Computed values

[ωB97M-V/SMD//B3LYP-D4] the second transition state in the aqueous cleavage of the Si-Si bond of Si(OH)3-SiH3 (a cluster model of silicon) by HF with HCl, 3 further explicit waters, etchant at 1 mol/L, its parts already together, associative path; at this point: Si-Si breaks and 2 H transfers: Si-Si Wiberg bond order (bond to the leaving group) = 0.14, central Si atomic charge (IAO) = 1.97 e, partial charge on the leaving silicon from intrinsic atomic orbital analysis = -0.29 e
[r²SCAN ΔSCF on r²SCAN+rVV10 geometries] bare Ir(111) slab, C atom (bonded to 3 H and C) of intact adsorbed BuSH, surface concentration Γ = 0.98 nm⁻² (remark: its lab check passed, but had no case like this): BE(C 1s) relative to the Fermi edge with single-line experimental calibration = 284.22 eV
[HSE06+rVV10 on r²SCAN+rVV10 geometries] one Pt atom on free-standing monolayer 1T-PtSe2 with one Pt vacancy (remark: not checked against measurements; a trap on the path costs more to leave; from below, a trap on the path costs more to leave): ΔE‡ for upward passage through the sheet, relative to the landing site on the lower face = 2.46 eV
[DFT-r2SCAN] elemental silicon (Si), lithium interstitial defect neighboring substitutional germanium, defect charge of +1 (remark: such values missed their lab check; one k-point can split like atoms by about 0.3 eV; the frozen core may make Si's shifts 10 to 20% too large): initial-state Si 2p core-level binding-energy shift relative to the perfect crystal, averaged over 3 atoms 2.3 Å from the defect center = 0.49 eV, initial-state Si 2p core-level binding-energy shift relative to the perfect crystal, averaged over 3 atoms 3.1 Å from the defect center = 0.50 eV, initial-state Si 2p core-level binding-energy shift relative to the perfect crystal, averaged over 4 atoms 3.6 Å from the defect center = 0.44 eV, Si 2p binding energy shift relative to defect-free bulk in the initial-state approximation (single atom 4.0 Å from the defect centre) = 0.26 eV, initial-state Si 2p core-level binding-energy shift relative to the perfect crystal, averaged over 3 atoms 4.8 Å from the defect center = 0.22 eV
[r²SCAN+rVV10] single Ti atom on S-deficient freestanding monolayer 1T-HfS₂, one S atom removed from the top surface, as adsorbed, incident from above, supercell with 47 atoms in the sheet: E_HOMO − E_vac (atom side) = -4.74 eV, absolute LUMO level on the vacuum scale, atom side = -4.58 eV
[DFT-r2SCAN] aluminium nitride (AlN), hydrogen interstitial defect neighboring a nitrogen vacancy, defect charge of +2 (remark: the H fills the vacancy): Bader effective charge of an individual N atom at a distance of 4.9 Å from the defect center = -2.43 e
[DFT-r2SCAN] Mg interstitial in a-Ta₅₀N₃₂O₁₈, atom relaxed after insertion at the largest voids, unweighted mean over sites (remark: a learned potential made the glass): QTAIM charge of Mg at the equilibrium position = 1.74 e, volume of the Bader basin of Mg at its resting site = 5.2 Å³, Mg magnetic moment at the energy minimum = 0.0 μB, shortest Mg–X distance (X = any atom), relaxed geometry = 1.97 Å
[r²SCAN+rVV10] isolated platinum adatom on an unsupported 2H-MoTe₂ monolayer (remark: the same atoms are lower as another defect; not checked against measurements): E^f[D^0] with fcc Pt as the Pt reservoir = 2.47 eV
[ωB97M-V//ωB97X-D3(BJ)] gas-phase reaction CFBr₂I⁻ → CFBrI + Br⁻ (remark: not checked against measurements): dissociation energy at 0 K = 0.90 eV
[harmonic transition-state theory on optB88-vdW//rev-vdW-DF2] the reaction Ni(PF3)4* → Ni(PF3)3* + PF3* on Al/Ni-terminated NiAl(110) precovered with 4.9 Al(CH3) per nm², 1.64 nm² cell (remark: the same calculation in rev-vdW-DF2 missed its lab check on clean surfaces' barriers; any barrier to entering the layer is left out; only an estimate, as no saddle converged): log10 of the reactive sticking coefficient at 300 °C, neglecting site blocking by the layer = -4.1
[LAK on r²SCAN geometries] amorphous multicomponent oxide with In, Ga and Zn cations in a mole ratio of 2:1:3, O atom (bonded to 1 In and 2 Zn; 4.00 Å from the defect) at an O vacancy holding one H (charge -1; as H on metal; the missing O was bonded to 1 In, 2 Ga and 1 Zn; nearest metals Ga at 1.3 Å, In at 1.7 Å, Zn at 2.7 Å, Ga at 3.1 Å and Zn at 3.3 Å) (remark: such values missed their lab check; a learned potential made the glass; metals trap two of the electrons, and in HSE06 such forms are almost never as stable as charge +1): ¹⁷O QCC (C_Q) = 4.80 MHz
[transition-state theory on ωB97M-V//r²SCAN+rVV10] amorphous SiO₂ with 4.1 × 10¹⁴ F atoms/cm², Mo(CO)6 adsorbed, A = 1.45 nm² per cell (remark: not checked against measurements; one patch of a glass that a learned potential made; the slab has a lower form): Arrhenius parameter Ea of molecular desorption at 250 °C = 0.56 eV, log10 k_des (k_des in s⁻¹) for desorption of the intact molecule at 150 °C = 10.4, log10 k_des (k_des in s⁻¹) for desorption of the intact molecule at 250 °C = 11.7, log10 k_des (k_des in s⁻¹) for desorption of the intact molecule at 350 °C = 12.6
[DFT-PBEsol] perovskite SrTiO3 with 1 Sc for Ti and 1 Ta for Ti in 4 formula units, lowest arrangement found, stress-free, space group P1, pseudocubic axes a ≤ b ≤ c, single domain at 0 K and fixed strain (remark: the same calculation in r2SCAN+rVV10 missed its lab check; a very soft mode makes the permittivity uncertain along one axis; functionals disagree over twofold along one direction; functionals disagree on how polar it is; the cell is polar, so this may be a frozen ferroelectric's response; omits the quantum motion that keeps real SrTiO3 non-polar): smallest eigenvalue of the static dielectric tensor = 61.3, intermediate principal static dielectric constant = 79.4, max. principal static k-value = 90.9
[transition-state theory on HSE06-D3(BJ)//r²SCAN+rVV10] 4H-SiC(0001) slab with every top-layer silicon atom terminated by one hydrogen atom, reaction Si-H* + MoOCl4 → Si-(MoOCl4·H)*, lateral cell area 0.98 nm², under 10 Pa of gas (remark: r2SCAN+rVV10 missed its lab check on sticking probabilities; an electron probably moves on adsorption; on the hexagonally stacked one of this polytype's two terraces): Arrhenius activation energy of the reaction from the adsorbed state at 250 °C = 1.47 eV, log k (base 10, k in s⁻¹) for the surface reaction from the adsorbed state at 250 °C = -2.6, log₁₀ of the forward reaction rate per surface site (s⁻¹) at 250 °C, back reaction ignored = -9.8
[DFT-HSE06] B_Se defect in a free-standing 2H-WSe₂ monolayer (remark: such sites, shapes and spins missed their lab check): total spin magnetisation (q = -1) = 0.0 μB, shortest B–W bond length, charge state -1 = 2.13 Å, Bader charge of the B atom in charge state -1 = -0.43 e
[LAK on r²SCAN geometries] amorphous multicomponent oxide with In, Ga and Zn cations in a mole ratio of 1:1:2, H on metal at an O vacancy holding one H (charge +1) (remark: such values missed their lab check, which had only other elements; a learned potential made the glass; some sites include a lasting rearrangement of the glass): avg. absolute ²H QCC (C_Q, 17 sites) = 0.056 MHz, ²H C_Q magnitude (min. of 17 sites) = 0.035 MHz, magnitude of the ²H NQCC C_Q, highest of 17 sites = 0.085 MHz, standard deviation (1σ) of the magnitude of the ²H quadrupolar coupling constant C_Q over 17 sites = 0.015 MHz
[ωB97M-V//ωB97X-D3(BJ)] gas-phase dissociative ionization e⁻ + SiH3(iBu) → SiH3⁺ + iBu + 2 e⁻ (remark: not checked against measurements): Eth (thermochemical, 0 K) = 11.64 eV
[r²SCAN-D4//ωB97X-D3(BJ)] gas-phase ion-pair dissociation e⁻ + Si₃Cl₈ → SiCl₃SiCl₂SiCl₂⁺ (rearranged) + Cl⁻ + e⁻, parent molecule: octachlorotrisilane (remark: not checked against measurements): Eth (thermochemical, 0 K) = 7.90 eV
[scalar-relativistic ωB97M-V] an isolated pair of neutral O and Cr atoms, lowest electronic state found, head-on collision, by centre-of-mass energy (remark: not checked against measurements): classical turning point at 1 eV = 1.235 Å, classical turning point at 3 eV = 1.188 Å, classical turning point at 10 eV = 1.083 Å, classical turning point at 30 eV = 0.925 Å, classical turning point at 100 eV = 0.724 Å, classical turning point at 300 eV = 0.553 Å
[RPBE//r²SCAN+rVV10] β-Si₃N₄(0001) bearing 6.0 NH₂ groups and 6.0 NH groups per nm², reaction N-BCl2* + NH3 + NH3 → N-BCl(NH2)* + NH3·HCl (co-reactant's ligand exchange; following N-H* + BCl3 → N-BCl2* + HCl; the grafted B is bonded to one NH of the surface), A = 1.50 nm² per surface cell (remark: r2SCAN+rVV10 missed its lab check on barriers): ΔE‡ (from the adsorbed state) = 0.42 eV, transition-state energy relative to the separated reactants = -0.13 eV, reverse activation barrier measured from the adsorbed final state = 0.41 eV
[r²SCAN+rVV10] Er-doped rocksalt GaN with 16.7% of the cation sites substituted, 0 GPa, Ga₄₀Er₈N₄₈ quasirandom supercell, single configuration (remark: this method missed its lab check): ΔE relative to wurtzite = 636.0 meV per formula unit
[rev-vdW-DF2] Sc(C₂H₅)I₂(a) → Sc(C₂H₄)I₂(a) + H(a) on Al₃Sc(111)-Al/Sc (remark: this method puts whole depositions too far uphill): ΔEr (each adsorbed species calculated separately) = 0.09 eV
[transition-state theory on rev-vdW-DF2//r²SCAN+rVV10] Co(0001) (clean surface), tricarbonyl(trimethylenemethane)ruthenium adsorbed on a full inhibitor layer of acetic acid (bound by AcOH → C2H3O2* + ½ H2; 6.8 per nm²), lateral cell area 1.47 nm², under 10 Pa of gas (remark: not checked against measurements; with estimated vibrations): log10 θ_mol,eq (fractional, non-reactive) at 250 °C = -10.5
[DFT-r2SCAN] antipolar orthorhombic Pbca HfO₂, in-plane lattice fixed to the polar phase's (011) plane at 0% biaxial strain, most stable orientation of this phase (remark: not checked against measurements): total energy relative to the ferroelectric orthorhombic (Pca2_1) film = -15.3 meV per formula unit
[HSE06 on r²SCAN geometries] zinc monosulfide (ZnS) in F4̄3m, #216, (111) ESF (remark: not checked against measurements): fault energy per unit area = 5.1 mJ/m²
[CCSD(T)//ωB97X-D3(BJ)] reaction Al(SiH₃)Cl₂(g) + e⁻ → Al(SiH₃)Cl(g) + Cl⁻(g) (remark: not checked against measurements): Eth (thermochemical, 0 K) = 1.49 eV
[DFT-r2SCAN] amorphous multicomponent oxide with In, Ga and Zn cations in a mole ratio of 3:1:1, O atom (bonded to 3 In and 1 Zn; 3.25 Å from the defect) at an O vacancy (charge +2; the missing O was bonded to 2 In and 2 Zn; nearest metals In at 2.2 Å, In at 2.3 Å, Zn at 2.4 Å, Zn at 2.8 Å and Zn at 3.0 Å) (remark: such values missed their lab check; a learned potential made the glass): ¹⁷O QCC (C_Q) = 3.49 MHz, electric field gradient asymmetry parameter = 0.75
[HSE06 on r²SCAN+rVV10 geometries] slab model of the orthorhombic Pca21 ZrO₂ (001) surface (free-standing, 6 cation layers), polar c axis, 4 H₂O adsorbed on each surface per 27 Å² cell, surfaces labeled by the as-cut polarization (remark: the same calculation in r2SCAN+rVV10 missed its lab check; the film left that phase as it relaxed, and what it became depends on the search; rough, as the bare film leaves this phase): mean H₂O uptake energy per molecule, relative to the adsorbate-free film (negative if downhill) = -0.945 eV
[ωB97X-D3(BJ)] transition state of the gas-phase silylation TiCpCl3 + Si2H6 → Ti(SiH3)CpCl2 + SiH3Cl, reaction path with 2S+1 = 1: modulus of the imaginary frequency ω‡ = 333 cm⁻¹, r_Ti–Si (extra reactant–reactant bond) = 2.93 Å, order of the additional titanium-silicon bond between the two reacting species from Mayer analysis = 0.25, Σq_Hirshfeld (atoms of reactant 1) = 0.04 e
[r²SCAN + transition-state theory with a kT/h prefactor] non-defect O atom near the interface of a-In₃GaZn₂O₈ with an a-Al₂O₃ overlayer, 3.2 Å into the amorphous Al2O3 from interface 1, total charge +1, reaction: O-H → H on another O, sought towards the channel's middle (remark: one path at one site in one model; not checked against measurements): lg(kf/s⁻¹), ZPE-corrected, at 125 °C = 9.9, lg(kf/s⁻¹), ZPE-corrected, at 400 °C = 11.3
[ωB97M-V//PBE0-D3(BJ)] gas-phase reaction CH3N(CH3)CHCHN(CH3)CH3 → CH3N(CH3)CCH + HN(CH3)2 (remark: not checked against measurements): reaction enthalpy at 298 K = 156.1 kJ/mol
[DFT-HSE06] H at an O vacancy site in amorphous In Zn oxide with In and Zn in the atomic ratio 1:5, 3-site average, local environment 1 In + 3 Zn (remark: a learned potential made the glass; not checked against measurements): lowest barrier for a single H hop between metal atoms, charge state +1 = 0.55 eV